Relaxed structures from a DFT study of the Si vacancy at the Si core of the 90° Shockley partial in SiC (F-43m)

They can include metastable forms and reference structures, such as a clean host or a free molecule. Learned potentials proposed many of the starting structures, and made any amorphous part.

The defect in the dipole's cell (C288Si287, charge +2), relaxed in r2SCAN:
575
Lattice="15.0888 -15.1411 0.0158 16.9147 15.1411 -0.0209 0 0 12.3218" pbc="T T T"
Si 17.481 -12.283 0.014
C 12.06 -10.418 0.012
C 17.41 -10.4 0.012
Si 13.84 -9.78 0.011
Si 19.16 -9.747 0.012
C 8.443 -7.889 0.018
C 13.825 -7.885 0.008
C 19.145 -7.876 0.009
Si 15.608 -7.256 0.007
Si 10.238 -7.246 0.01
Si 20.911 -7.25 0.01
C 15.641 -5.365 0.005
C 20.929 -5.38 0.009
C 10.263 -5.326 0.005
Si 22.702 -4.78 0.023
Si 6.627 -4.69 0.011
Si 12.08 -4.72 0.006
Si 17.429 -4.736 0.003
C 22.753 -2.897 0.022
C 27.855 -2.914 0.005
C 6.586 -2.773 0.007
C 12.163 -2.819 0.006
Si 2.902 -2.206 0.006
Si 14.004 -2.206 0.003
C 2.676 -0.313 0.015
C 14.214 -0.316 0.008
Si 6.272 0.4 0.043
C 16.245 2.207 -0.004
C 27.277 2.156 0.004
Si 29.052 2.827 -0.007
C 12.836 4.741 0
C 18.142 4.731 -0.002
C 23.546 4.677 0.027
Si 25.351 5.322 0.004
Si 9.349 5.404 -0.009
Si 14.613 5.367 -0.002
Si 19.945 5.351 0.003
C 14.63 7.247 0.003
C 9.344 7.252 -0.002
C 19.969 7.254 0.001
Si 11.109 7.862 0.019
Si 16.4 7.883 -0.003
Si 21.762 7.885 0.006
C 11.087 9.721 0.046
C 16.371 9.773 -0.007
C 21.751 9.798 -0.005
Si 12.834 10.359 0.004
Si 18.138 10.406 -0.01
C 18.054 12.3 -0.019
Si 23.541 2.751 0.063
Si 24.525 -2.32 0.169
C 25.06 -0.498 0.604
C 26.597 -0.492 1.313
C 13.069 -12.937 1.544
Si 14.829 -12.297 1.549
C 14.748 -10.409 1.549
C 20.053 -10.382 1.547
Si 16.512 -9.771 1.549
C 16.495 -7.887 1.547
C 21.783 -7.883 1.548
Si 12.928 -7.258 1.549
Si 18.264 -7.252 1.547
C 12.96 -5.354 1.548
C 18.292 -5.372 1.543
Si 20.066 -4.751 1.546
Si 9.355 -4.666 1.533
Si 14.766 -4.734 1.545
C 20.144 -2.869 1.537
C 3.851 -2.817 1.55
C 14.86 -2.84 1.543
C 9.38 -2.726 1.507
Si 11.257 -2.174 1.527
Si 16.68 -2.21 1.535
C 22.163 -0.382 1.485
C 11.465 -0.28 1.526
C 16.899 -0.323 1.519
Si 3.52 0.347 1.538
Si 13.362 0.341 1.532
Si 18.738 0.309 1.494
Si 30.193 0.311 1.506
C 3.301 2.226 1.536
C 13.584 2.216 1.533
C 18.94 2.195 1.524
C 8.436 2.489 1.524
Si 15.39 2.846 1.533
Si 20.784 2.8 1.53
Si 5.023 2.896 1.521
Si 10.185 2.943 1.539
C 15.475 4.73 1.538
C 20.838 4.704 1.54
C 26.245 4.66 1.538
C 10.219 4.799 1.537
Si 6.712 5.404 1.528
Si 11.986 5.386 1.545
Si 17.264 5.364 1.537
C 22.666 7.244 1.548
C 17.287 7.255 1.538
Si 13.75 7.876 1.545
Si 19.071 7.885 1.538
C 13.721 9.752 1.546
C 19.05 9.785 1.533
Si 15.471 10.396 1.534
Si 20.832 10.42 1.533
C 15.387 12.282 1.521
Si 17.128 12.927 1.519
C 16.923 14.82 1.51
Si 11.133 -9.81 1.553
C 11.13 -7.891 1.551
Si 23.551 -7.284 1.552
Si 7.543 -7.246 1.559
C 23.545 -5.44 1.559
C 7.549 -5.311 1.551
Si 25.296 -4.832 1.624
Si 21.921 -2.271 1.551
Si 26.971 -2.327 1.552
Si 5.64 -2.176 1.554
C 5.421 -0.278 1.557
Si 26.272 2.722 1.55
Si 22.65 5.319 1.566
C 11.99 7.246 1.555
C 25.267 -2.991 1.714
C 24.382 2.104 1.655
Si 23.916 0.231 1.866
C 29.298 -0.336 3.007
Si 21.328 0.267 3.014
Si 27.411 0.264 2.96
C 15.74 -12.929 3.086
Si 17.483 -12.284 3.089
C 12.057 -10.426 3.089
C 17.408 -10.405 3.088
Si 13.838 -9.785 3.087
Si 19.158 -9.761 3.087
C 8.441 -7.894 3.097
C 13.825 -7.89 3.086
C 19.138 -7.892 3.087
Si 15.608 -7.258 3.085
Si 20.898 -7.267 3.086
Si 10.234 -7.242 3.089
C 15.642 -5.368 3.082
C 20.904 -5.414 3.086
C 10.251 -5.31 3.082
Si 22.671 -4.84 3.091
Si 6.646 -4.674 3.094
Si 12.07 -4.708 3.084
Si 17.429 -4.738 3.082
C 22.675 -3.016 3.087
C 17.524 -2.85 3.075
C 27.858 -2.9 3.099
C 12.133 -2.799 3.082
C 6.631 -2.718 3.093
Si 2.891 -2.207 3.082
Si 13.989 -2.201 3.078
Si 19.317 -2.225 3.074
Si 8.512 -2.104 3.075
C 2.681 -0.31 3.069
C 14.193 -0.312 3.069
C 19.527 -0.337 3.05
Si 0.853 0.323 3.062
Si 16.048 0.322 3.062
Si 10.639 0.406 3.051
Si 6.047 0.47 3.098
C 16.249 2.207 3.067
C 21.647 2.153 3.092
C 27.252 2.161 3.062
C 5.883 2.293 3.089
C 10.973 2.26 3.077
Si 18.065 2.836 3.066
Si 29.042 2.816 3.058
Si 7.607 2.947 3.08
Si 12.762 2.862 3.08
C 12.835 4.739 3.085
C 18.145 4.729 3.074
C 23.543 4.675 3.127
C 7.585 4.803 3.082
Si 19.948 5.349 3.079
Si 25.351 5.317 3.086
Si 9.347 5.412 3.079
Si 14.612 5.365 3.081
C 14.629 7.246 3.083
C 9.341 7.259 3.084
C 19.972 7.256 3.078
Si 11.112 7.856 3.101
Si 16.398 7.882 3.079
Si 21.767 7.888 3.084
C 11.096 9.705 3.128
C 16.369 9.771 3.074
C 21.761 9.812 3.076
Si 12.834 10.363 3.092
Si 18.134 10.403 3.071
C 18.048 12.297 3.061
Si 14.477 12.917 3.053
C 8.798 -0.247 3.176
Si 23.529 2.751 3.184
Si 24.357 -2.344 3.266
C 23.84 -0.512 3.73
C 22.295 -0.501 4.401
C 26.742 -0.38 4.545
C 13.054 -12.941 4.619
Si 14.821 -12.302 4.624
C 14.743 -10.413 4.628
C 20.045 -10.376 4.634
Si 11.152 -9.788 4.63
Si 16.509 -9.774 4.627
C 11.141 -7.88 4.626
C 16.492 -7.89 4.626
C 21.78 -7.869 4.63
Si 7.542 -7.252 4.638
Si 12.934 -7.252 4.624
Si 18.261 -7.255 4.624
Si 23.55 -7.271 4.64
C 12.965 -5.352 4.618
C 18.287 -5.377 4.623
C 23.547 -5.421 4.644
C 7.546 -5.32 4.636
Si 20.059 -4.763 4.623
Si 9.356 -4.683 4.635
Si 14.769 -4.732 4.619
C 20.13 -2.891 4.618
C 3.829 -2.83 4.624
C 14.864 -2.839 4.611
C 9.375 -2.747 4.644
Si 21.903 -2.326 4.609
Si 26.967 -2.27 4.629
Si 5.603 -2.187 4.621
Si 11.26 -2.156 4.638
Si 16.68 -2.208 4.612
C 5.321 -0.284 4.62
C 11.487 -0.256 4.624
C 16.891 -0.32 4.601
Si 3.479 0.347 4.609
Si 13.375 0.345 4.615
Si 18.714 0.313 4.592
Si 30.17 0.309 4.565
C 3.284 2.227 4.617
C 13.611 2.223 4.613
C 18.927 2.201 4.609
Si 15.405 2.847 4.611
Si 20.763 2.814 4.616
Si 26.344 2.802 4.636
Si 5.002 2.901 4.636
Si 10.21 2.955 4.626
C 15.484 4.734 4.618
C 20.831 4.713 4.624
C 26.282 4.705 4.621
C 10.216 4.798 4.62
Si 22.642 5.329 4.647
Si 6.7 5.421 4.615
Si 11.99 5.39 4.629
Si 17.269 5.363 4.616
C 11.991 7.248 4.639
C 22.661 7.247 4.63
C 17.289 7.254 4.618
Si 13.753 7.876 4.626
Si 19.071 7.88 4.618
C 13.724 9.748 4.626
C 19.044 9.779 4.612
Si 15.472 10.399 4.613
Si 20.822 10.409 4.614
C 15.385 12.288 4.599
Si 17.127 12.929 4.597
C 16.919 14.823 4.574
Si 25.305 -4.818 4.682
C 25.283 -2.969 4.738
Si 8.411 0.532 4.687
C 24.559 2.139 4.739
C 8.449 2.345 4.651
Si 24.991 0.258 4.951
Si 21.5 0.259 6.043
C 12.173 -2.819 6.146
Si 8.32 -2.178 6.145
Si 19.327 -2.22 6.148
C 14.242 -0.312 6.137
C 19.609 -0.338 6.095
C 29.381 -0.338 6.123
Si 0.84 0.323 6.147
Si 16.06 0.324 6.138
Si 27.578 0.263 6.078
C 21.679 2.155 6.134
Si 18.066 2.84 6.15
C 18.05 12.3 6.143
Si 14.484 12.909 6.141
C 15.729 -12.929 6.165
Si 17.469 -12.283 6.17
C 12.061 -10.42 6.171
C 17.405 -10.4 6.169
Si 13.841 -9.782 6.17
Si 19.152 -9.743 6.167
C 8.443 -7.893 6.179
C 13.826 -7.886 6.166
C 19.142 -7.873 6.166
Si 10.241 -7.254 6.168
Si 15.608 -7.255 6.166
Si 20.906 -7.242 6.168
C 15.641 -5.364 6.162
C 20.927 -5.374 6.168
C 10.268 -5.338 6.158
Si 22.701 -4.777 6.183
Si 6.602 -4.722 6.174
Si 12.083 -4.721 6.157
Si 17.429 -4.734 6.161
C 22.753 -2.895 6.183
C 27.856 -2.912 6.166
C 6.529 -2.822 6.172
C 17.526 -2.844 6.154
Si 2.894 -2.208 6.168
Si 14.014 -2.2 6.151
C 2.68 -0.311 6.161
C 7.766 -0.311 6.156
Si 6.041 0.374 6.203
Si 10.891 0.526 6.248
C 16.257 2.21 6.151
C 27.277 2.155 6.164
C 5.884 2.259 6.167
C 11.072 2.365 6.161
Si 23.54 2.75 6.223
Si 29.054 2.826 6.153
Si 12.827 2.912 6.16
Si 7.582 2.982 6.164
C 18.145 4.73 6.158
C 23.546 4.675 6.188
C 7.577 4.818 6.154
C 12.866 4.774 6.166
Si 19.945 5.348 6.163
Si 25.351 5.319 6.165
Si 9.346 5.416 6.159
Si 14.631 5.385 6.162
C 19.965 7.247 6.161
C 9.342 7.26 6.163
C 14.639 7.26 6.165
Si 11.109 7.867 6.181
Si 16.405 7.89 6.159
Si 21.755 7.873 6.167
C 11.087 9.725 6.208
C 16.372 9.777 6.155
C 21.734 9.779 6.158
Si 12.835 10.362 6.165
Si 18.136 10.406 6.152
Si 24.526 -2.319 6.33
C 25.061 -0.497 6.766
Si 8.786 0.544 7.403
C 26.599 -0.491 7.474
C 9.408 -2.746 7.637
C 22.161 -0.38 7.646
C 13.069 -12.937 7.706
Si 14.827 -12.297 7.711
C 14.747 -10.409 7.71
C 20.036 -10.365 7.702
Si 11.134 -9.812 7.713
Si 16.511 -9.771 7.711
C 11.132 -7.895 7.71
C 16.494 -7.886 7.707
C 21.775 -7.866 7.707
Si 12.93 -7.26 7.707
Si 23.547 -7.276 7.715
Si 7.545 -7.249 7.721
Si 18.263 -7.25 7.707
C 12.963 -5.355 7.703
C 18.29 -5.369 7.704
C 23.544 -5.434 7.721
C 7.553 -5.313 7.709
Si 9.369 -4.685 7.681
Si 14.768 -4.732 7.702
Si 20.064 -4.747 7.707
C 20.142 -2.865 7.698
C 3.834 -2.825 7.716
C 14.865 -2.836 7.697
Si 21.92 -2.269 7.712
Si 26.972 -2.325 7.714
Si 5.611 -2.172 7.729
Si 11.322 -2.167 7.677
Si 16.684 -2.206 7.693
C 11.703 -0.296 7.711
C 16.905 -0.318 7.676
Si 3.473 0.347 7.722
Si 13.473 0.335 7.698
Si 18.74 0.311 7.653
Si 30.196 0.312 7.668
C 3.27 2.228 7.697
C 13.635 2.222 7.697
C 18.944 2.197 7.685
C 8.456 2.348 7.661
Si 26.273 2.721 7.711
Si 20.785 2.8 7.691
Si 4.981 2.915 7.683
Si 15.418 2.852 7.697
Si 10.209 2.976 7.69
C 15.49 4.737 7.7
C 20.84 4.705 7.702
C 26.246 4.659 7.7
C 10.222 4.814 7.704
Si 22.651 5.319 7.727
Si 6.693 5.43 7.686
Si 11.995 5.397 7.705
Si 17.272 5.367 7.699
C 22.667 7.243 7.71
C 11.993 7.254 7.717
C 17.291 7.258 7.7
Si 13.754 7.882 7.706
Si 19.072 7.885 7.7
C 13.722 9.756 7.708
C 19.047 9.783 7.696
Si 15.473 10.399 7.696
Si 20.825 10.415 7.696
C 15.388 12.285 7.683
Si 17.129 12.929 7.683
C 16.932 14.823 7.673
Si 25.296 -4.829 7.786
C 5.314 -0.275 7.766
C 24.382 2.104 7.816
C 25.267 -2.988 7.876
Si 23.915 0.232 8.027
C 9.066 -0.269 9.061
Si 27.412 0.265 9.121
Si 13.839 -9.784 9.25
C 13.825 -7.888 9.248
C 19.136 -7.887 9.249
Si 15.608 -7.257 9.248
Si 20.895 -7.261 9.249
Si 10.238 -7.245 9.248
C 15.641 -5.365 9.244
C 20.903 -5.409 9.248
C 10.259 -5.317 9.237
Si 12.08 -4.716 9.243
Si 17.428 -4.736 9.244
C 22.674 -3.014 9.248
C 12.16 -2.811 9.241
C 17.522 -2.847 9.238
C 6.66 -2.683 9.248
Si 14.014 -2.199 9.241
Si 19.316 -2.223 9.237
Si 8.59 -2.128 9.207
C 19.524 -0.335 9.214
C 29.3 -0.336 9.168
Si 0.848 0.324 9.239
Si 16.079 0.323 9.237
Si 21.327 0.268 9.177
Si 10.868 0.366 9.222
C 11.008 2.248 9.219
C 16.264 2.21 9.237
C 27.253 2.161 9.224
C 5.845 2.339 9.23
Si 18.074 2.839 9.232
Si 29.042 2.816 9.221
Si 12.788 2.866 9.23
Si 7.582 2.982 9.187
C 12.843 4.741 9.241
C 18.151 4.733 9.237
C 7.578 4.821 9.214
Si 25.352 5.318 9.248
Si 9.342 5.422 9.236
Si 14.619 5.369 9.239
Si 19.952 5.353 9.242
C 14.631 7.248 9.244
C 9.34 7.266 9.245
C 19.977 7.26 9.239
Si 16.4 7.884 9.24
Si 21.772 7.894 9.245
C 16.37 9.772 9.236
C 21.77 9.822 9.235
Si 18.135 10.405 9.234
C 18.047 12.297 9.226
Si 14.478 12.918 9.215
C 15.734 -12.928 9.253
Si 17.475 -12.282 9.258
C 12.057 -10.426 9.251
C 17.404 -10.403 9.253
Si 19.152 -9.755 9.252
C 8.443 -7.893 9.258
Si 22.67 -4.837 9.254
Si 6.659 -4.66 9.253
C 27.859 -2.899 9.261
Si 2.889 -2.205 9.253
C 2.67 -0.307 9.262
C 14.257 -0.311 9.255
Si 5.978 0.508 9.312
C 21.648 2.154 9.255
Si 23.53 2.752 9.345
C 23.543 4.676 9.289
Si 11.112 7.859 9.262
C 11.096 9.707 9.29
Si 12.834 10.364 9.254
Si 24.356 -2.343 9.427
C 23.839 -0.511 9.891
Si 8.27 0.542 10.481
C 22.295 -0.5 10.563
C 26.741 -0.38 10.705
Si 30.168 0.309 10.731
C 8.423 2.353 10.707
Si 10.179 2.932 10.743
C 16.913 14.822 10.744
C 13.053 -12.94 10.784
Si 14.821 -12.3 10.79
C 14.743 -10.411 10.792
C 20.045 -10.368 10.797
Si 11.152 -9.787 10.793
Si 16.509 -9.773 10.793
C 11.14 -7.877 10.79
C 16.492 -7.889 10.79
C 21.781 -7.87 10.789
Si 12.934 -7.252 10.788
Si 18.261 -7.255 10.789
Si 23.55 -7.27 10.802
Si 7.545 -7.244 10.799
C 12.965 -5.352 10.785
C 18.286 -5.377 10.786
C 23.547 -5.42 10.806
C 7.557 -5.307 10.793
Si 20.059 -4.763 10.787
Si 25.305 -4.818 10.844
Si 9.37 -4.679 10.789
Si 14.769 -4.732 10.785
C 20.129 -2.891 10.781
C 3.849 -2.819 10.784
C 9.419 -2.752 10.785
C 14.865 -2.839 10.784
Si 21.903 -2.326 10.771
Si 26.966 -2.27 10.791
Si 5.633 -2.157 10.792
Si 11.29 -2.183 10.792
Si 16.682 -2.208 10.781
C 11.54 -0.286 10.809
C 16.898 -0.32 10.781
Si 3.494 0.347 10.809
Si 13.412 0.34 10.792
Si 18.718 0.314 10.763
C 3.287 2.229 10.785
C 13.604 2.217 10.779
C 18.93 2.202 10.777
Si 15.404 2.847 10.776
Si 20.765 2.816 10.78
Si 26.344 2.803 10.797
Si 5.002 2.911 10.797
C 15.481 4.732 10.78
C 20.833 4.716 10.787
C 26.282 4.706 10.783
C 10.211 4.781 10.768
Si 22.644 5.333 10.809
Si 6.703 5.418 10.767
Si 11.982 5.38 10.782
Si 17.269 5.364 10.778
C 11.988 7.24 10.798
C 17.29 7.256 10.779
C 22.665 7.254 10.791
Si 13.75 7.871 10.785
Si 19.074 7.885 10.779
C 13.723 9.744 10.787
C 19.052 9.784 10.773
Si 15.47 10.397 10.775
Si 20.833 10.421 10.774
C 15.384 12.287 10.761
Si 17.125 12.929 10.761
C 25.282 -2.969 10.899
C 5.333 -0.269 10.858
C 24.559 2.14 10.901
Si 24.99 0.259 11.112
C 8.164 -0.242 12.097
Si 21.501 0.259 12.206
Si 27.575 0.263 12.24
C 15.736 -12.928 12.331
C 17.527 -2.847 12.32
Si 19.328 -2.222 12.312
Si 8.402 -2.102 12.284
C 19.612 -0.339 12.261
C 29.376 -0.34 12.285
Si 0.84 0.324 12.315
Si 16.048 0.32 12.316
Si 10.743 0.453 12.315
C 21.68 2.155 12.296
C 5.91 2.259 12.314
C 10.971 2.281 12.303
Si 18.061 2.84 12.314
Si 7.604 2.948 12.286
Si 12.771 2.871 12.313
C 7.589 4.806 12.3
Si 14.482 12.908 12.302
